Computed values

| Compound | Functional | Remark | Harmonic free energy of adsorption at 10 Pa (200 °C) [eV] | Harmonic free energy of adsorption at 10 Pa (300 °C) [eV] | Harmonic free energy of adsorption at 10 Pa (400 °C) [eV] |
|---|---|---|---|---|---|
| c-CH2CH2CH2CH2CH2/Co(0001) | r2SCAN+rVV10//rev-vdW-DF2 | the same calculation in rev-vdW-DF2 missed its lab check on binding energies | 0.51 | 0.75 | 0.97 |